KNb3O8 [Cmcm], Ti substituting for Nb, site 4c at 0 0.76 0.25, in the growth that favours it most by r²SCAN with HSE06 band edges → charge-state +2 formation energy (E_F at the VB maximum) -0.98 eV, charge-state -1 formation energy (E_F at the VB maximum) 3.01 eV
SrY2Si3O10 [P-1], N substituting for O, site 2i at 0.24 0.89 0.49, in the growth that favours it most by r²SCAN with HSE06 band edges → charge-state +2 formation energy (E_F at the VB maximum) -0.33 eV
Cu2O [Pn-3m], Mn substituting for Cu, in the growth that favours it most by r²SCAN with HSE06 band edges (remark: further charges may be stable) → charge-state +1 formation energy (E_F at the VB maximum) 1.25 eV
TiSn2O4 [P42/mbc], V on Ti's site, in the growth that favours it most by r²SCAN with HSE06 band edges → charge-state +1 formation energy (E_F at the VB maximum) -0.17 eV
AgAlGe2O6 [C2/c], Ge on Al's site, in equilibrium with the phases into which the crystal would decompose by r²SCAN with HSE06 band edges → charge-state +1 formation energy (E_F at the VB maximum) -0.69 eV, charge-state -1 formation energy (E_F at the VB maximum) 4.92 eV
brannerite-type CdV2O6 [C2/m], native Cd interstitial, in the growth that favours it most by r²SCAN with HSE06 band edges (remark: further charges may be stable) → charge-state +1 formation energy (E_F at the VB maximum) 0.41 eV
Ca4Nb2O9 [P21/c], Ti on Nb's site, site 4e at 0.33 0.51 0.16, in the growth that favours it most by r²SCAN with HSE06 band edges → charge-state 0 formation energy (E_F at the VB maximum) 1.63 eV, charge-state -1 formation energy (E_F at the VB maximum) 2.76 eV
ScWN3 [R3c], native Sc interstitial, in equilibrium with the phases into which the crystal would decompose by r²SCAN with HSE06 band edges (remark: further charges may be stable) → charge-state +3 formation energy (E_F at the VB maximum) -2.60 eV, charge-state +2 formation energy (E_F at the VB maximum) -0.46 eV, charge-state +1 formation energy (E_F at the VB maximum) 1.25 eV